We ran PBEsol on B on the Ga site ($\mathrm{B_{Ga}}$) in rhombohedral ZnInGaO$_{4}$ (indium gallium zinc oxide) [R3m, #160] (ordered model, charge q = 0) (remark: its small supercell probably lowers the symmetry) and found that its distance between B and its 5th closest O neighbour is 3.25 angstrom and its bond-stretching force constant k between B and its 5th closest O atom is -0.6 eV/Å².

We ran rev-vdW-DF2 on SiH$_{4}$ on Rh(111) in the presence of preadsorbed acac (1.3 ligands/nm²) (1.57 nm² cell, acac: acetylacetonate) (remark: it may split as it lands) and found that its longest silicon-hydrogen bond length in the adsorbate is 1.50 angstrom.

We ran ωB97M-V//ωB97X-D3(BJ) on gaseous RhH(acac)(NH2) (acac: acetylacetonate) and found that its ΔE$_{ST}$ (triplet minus singlet) is 28.2 kJ/mol.

We ran RPBE on an isolated Co adatom on Co(0001) with 0.25 ML C (remark: the same calculation in r2SCAN+rVV10 missed its lab check on metal adatoms; the added element's arrangement is assumed) and found that its adsorption energy referenced to the isolated gas-phase atom (negative if bound) is -4.135 eV.

We ran PBEsol on Sb on the Ge site ($\mathrm{Sb_{Ge}}$) in zinc-blende GeSi (modeled as ordered, charge state q = +1) and found that its isotropic on-site force constant of Sb is 11.5 eV/Å².

When the (111) coherent twin boundary in cubic C (carbon) [Fd$\bar{3}$m, #227] (p = 10×10²⁰ cm⁻³) is calculated with r2SCAN (remark: not checked against measurements), the planar fault energy is 121 mJ/m².

When an ordered monolayer of the sulfonic acid C12H26O3S (R-SO3H → RSO3* + ½ H2, R = dodecyl) on clean Cu(100) (molecular coverage 4.51 nm⁻², 2 per periodic cell) is calculated with rev-vdW-DF2 (remark: not checked against measurements), the energy of reaction per attached molecule starting from the unfunctionalised substrate and the gas (negative if downhill) is -2.31 eV, the reaction energy per unit area relative to the uncoated surface and gas-phase molecules (negative = favorable) is -10.4 eV/nm² and the work function of the bare surface is 4.81 eV.

We ran harmonic transition-state theory on optB88-vdW//rev-vdW-DF2 on Mo–ligand bond scission in Mo(N(CH$_{3}$)$_{2}$)* forming Mo* and N(CH$_{3}$)$_{2}$* on Mo$_{3}$Si(110) with Si termination (remark: the same calculation in rev-vdW-DF2 missed its lab check on barriers) and found that its base-10 logarithm of the forward reaction rate constant in s⁻¹ at 200 °C is 5.4, its base-10 logarithm of the forward reaction rate constant in s⁻¹ at 300 °C is 6.8, its base-10 logarithm of the forward reaction rate constant in s⁻¹ at 400 °C is 7.8 and its log10 of the reverse rate coefficient in s⁻¹ per surface site at 300 °C, for unit coverages of the reacting species is 10.9.

When the gas-phase reaction MoO2Cl2 → MoO2Cl + Cl is calculated with PBE0-D3(BJ), the r(Mo-Cl), leaving ligand, reactant geometry is 2.246 angstrom, the total Wiberg-Mayer bond index to the leaving ligand is 0.85, the relaxed force constant of the breaking bond is 282 N/m, the Σq_Bader over the atoms of the leaving ligand, reactant state is -0.49 e and the vertical electronic dissociation energy (unrelaxed fragments) is 430 kJ/mol.

We ran harmonic transition-state theory on optB88-vdW//rev-vdW-DF2 on MoOBr$_{2}$* dissociation to MoOBr* + Br* at the (111) surface of molybdenum (remark: the same calculation in rev-vdW-DF2 missed its lab check on barriers; the saddle has no imaginary mode on a rigid slab) and found that its base-10 logarithm of the forward reaction rate constant in s⁻¹ at 200 °C is 11.1, its base-10 logarithm of the forward reaction rate constant in s⁻¹ at 300 °C is 11.4, its base-10 logarithm of the forward reaction rate constant in s⁻¹ at 400 °C is 11.6 and its log10 of the reverse rate coefficient in s⁻¹ per surface site at 300 °C, for unit coverages of the reacting species is 8.4.

We ran PBEsol on antipolar orthorhombic (Pbca) HfO$_{2}$ doped with 3.12 cat.% Mg, charge-compensated by oxygen vacancies on 1.56% of the O sites (epitaxially strained to the (111) plane of the polar phase at -3% biaxial strain, in its own lowest-energy orientation, single Hf$_{31}$MgO$_{63}$ SQS) (remark: not checked against measurements) and found that its min(a$_{pc}$, b$_{pc}$, c$_{pc}$) is 4.945 angstrom, its intermediate pseudo-cubic cell parameter is 5.009 angstrom and its largest of the three pseudocubic cell lengths is 5.156 angstrom.

We ran HSE06 on r2SCAN geometries on an O atom (bonded to 3 In and 1 Ga at 1.90 to 2.36 Å) in a-InGaZnO (In:Ga:Zn = 3:1:1) (quenched, defect-free, sample ID 4) (remark: such values missed their lab check; a learned potential made the glass) and found that its ¹⁷O quadrupole coupling constant (C_Q) is -2.10 MHz.

We ran r2SCAN on a Ga atom (bonded to 4 O; 3.58 Å from the defect) at an O vacancy holding two H (charge +2; as one H on metal and a hydroxyl; the missing O was bonded to 1 Ga and 3 Zn; nearest metals Ga at 1.8 Å, Zn at 2.1 Å, Zn at 2.3 Å, Zn at 2.8 Å and Zn at 3.3 Å) in a-InGaZnO (In:Ga:Zn = 1:3:6) (remark: such values missed their lab check; a learned potential made the glass; the structure isn't a minimum in HSE06) and found that its nuclear quadrupole coupling constant C_Q of ⁷¹Ga is -14.9 MHz and its η$_{Q}$ is 0.52.

We ran r2SCAN on a substitutional nitrogen impurity (N_O) in an amorphous oxide of In and Ga in the atomic ratio 1:5 (site: O, original bonds: O–Ga 1.84 Å, O–Ga 1.90 Å, O–Ga 1.98 Å) (remark: a learned potential made the glass; not checked against measurements, and a related check on crystals missed; the RPA puts such levels lower in energy; one site in one model; includes a lasting rearrangement of the glass) and found that its E$_{c}$ − ε(1-/1+) is 0.86 eV.

We ran r2SCAN on W on a lattice site ($\mathrm{W_{Ge}}$) in α-germanium (lowest-energy structure taken separately for each charge) and found that its isotropic elastic dipole in charge state 0 (positive for lattice expansion) is 2.2 eV.

We ran r2SCAN-D4//ωB97X-D3(BJ) on gaseous OsH⁻ (triplet, anion of: osmium monohydride) (remark: the singlet is spin-contaminated, so the true gap is probably about twice this; a ground state's spin is unsure) and found that its S–T gap E$_{singlet}$ − E$_{triplet}$ (without ZPVE) is 0.27 eV.

We ran PBEsol on rescaled r2SCAN geometries on an additional O atom in a-Ru$_{72}$B$_{28}$ (averaged over supercells, no ZPE correction) (remark: not checked against measurements; leaves out a cell with no converged saddle; for H in metallic glasses such barriers are mostly above the measured ones; a learned potential made the glass) and found that its activation energy for permeation per atom relative to triplet O$_{2}$ gas is 1.02 eV and its E$_{a}$ for diffusion is 1.55 eV.

When the etch step (*N)2(*NH)Si(NH2) + H2O(g) → (*N)(*NH)Si(NH2)(OH) + *NH (H2O breaking the Si-N back bond (to *N)) on amorphous Si$_{3}$N$_{4}$ functionalized with NH$_{2}$ (4.3/nm²) and NH (4.3/nm²) (at the silicon atom originally bound to nitrogen at 1.71, 1.71, 1.81 and 1.85 Å, with the 1.85 Å bond being cleaved, 1.16 nm² slab model) is calculated with HSE06-D3(BJ)//r2SCAN+rVV10 (remark: its edge-sharing tetrahedra may be unusually reactive; one patch of a glass that a learned potential made; one site of one small amorphous model; the surface is metastable, as it has a lower form), the computed bandgap of the thin slab with surface states in the adsorbed-product configuration is 4.69 eV.

We ran ωB97M-V/SMD//B3LYP-D4 on the wet-etch step in which the Si-O bond of the SiGe oxide model Si(OH)$_{3}$-OGe(OH)$_{3}$ is acid-hydrolyzed with aqueous H$_{3}$O⁺ (3 additional explicit water molecules, 1 M etchant, associative mechanism) (remark: this method missed its lab check; probably too high, as the hydronium must stay beside the bond) and found that its gas-phase electronic contribution to the activation free energy at 25 °C is -39.1 kJ/mol, its continuum solvation term of the activation Gibbs energy ΔG‡ at 25 °C is 33.7 kJ/mol, its zero-point component ΔE$_{ZPE}$ of the Gibbs activation energy at 25 °C is 21.5 kJ/mol, its thermal enthalpy component of the free energy barrier at 25 °C is -8.4 kJ/mol and its entropic component of the activation free energy (−TΔS, 25 °C) is 75.3 kJ/mol.

When tin on the gallium site with added fluorine near the interface of a-Al$_{2}$O$_{3}$ on a-InGaZnO$_{4}$ (distance from interface 1 into the amorphous InGaZnO$_{4}$: 6.9 Å) is calculated with HISS (remark: one site in one model; shallow levels aren't counted; includes a wider rearrangement of the stack), the Fermi-level-independent charge state in the band gap of amorphous InGaZnO$_{4}$ is 0.00 e.

We ran r2SCAN+rVV10 on hydroxylated m-HfO$_{2}$(001) (7.6 bridging OH nm⁻²) after exchange of 0.9 OH nm⁻² for F (cell area 1.05 nm²) and found that its pre-modification mean Bader charge of surface Hf that becomes bonded to 1 added F is 2.71 e, its post-modification mean Bader charge of surface Hf bound to 1 added F is 2.72 e, its pre-modification average Hf–O back-bond distance (bonds that remain unbroken) at surface Hf sites that bind 1 added F is 2.123 angstrom and its mean d(Hf–O) of intact back bonds, post-modification, surface Hf with 1 added F is 2.116 angstrom.

We ran r2SCAN+rVV10 on an in-plane Se divacancy in free-standing monolayer 2H-MoSe$_{2}$ (remark: not checked against measurements) and found that its binding energy of the complex (positive = bound) for neutral defects is 0.11 eV.

When a vertical stack of monolayer PtSe$_{2}$ (top) and polar monolayer CuInP$_{2}$Se$_{6}$ (bottom) (√3×√3 on 1×1, 30° twist, polar layer lattice-matched by strain, its polarization P directed toward PtSe$_{2}$, contact at its Cu-side surface) is calculated with optB86b-vdW (remark: not checked against measurements), the E$_{b}$ is 22.97 meV/Å^2, the distance from the top atomic plane of the lower layer to the bottom atomic plane of the upper layer is 3.010 angstrom and the change in electrostatic potential from the vacuum below to the vacuum above is 0.057 V.

We ran rev-vdW-DF2 on the band of the O-H stretch of OH bonded to Si (one mode per cell) at the reacting site after the step O-H* + SiMe3Cl → O-SiMe2Cl* + CH4 on α-cristobalite SiO2(101) with 4.9 single silanols per nm² (1.6 nm² cell) (remark: not checked against measurements; the product may have lower forms) and found that its infrared intensity I$_{⊥}$ (per cell, field perpendicular to the surface plane) is 10 km/mol.